[r2SCAN] La8Hg2Ag (C2/m): mean distance from the Hg site to its 7 nearest neighbours = 3.274 Å